Simulation summary

crystal  system  method  remark  ¹⁷O quadrupolar coupling constant C_Q [MHz]  electric field gradient asymmetry parameter
amorphous InGaZnO4  O atom (bonded to 1 In and 2 Ga at 1.85 to 2.06 Å), defect-free, quenched sample 4  DFT-r2SCAN  such values missed their lab check; a learned potential made the glass  2.82  0.82